Simulation summary

## CuHgAl4 (#123)
PET-OMat-S (machine-learned potential) results
remark: doubtful: the cell and its end members may not have kept one structure
ΔE_mix vs. Fm-3m HgAl2 and Fm-3m CuAl2: -13.24 meV atom⁻¹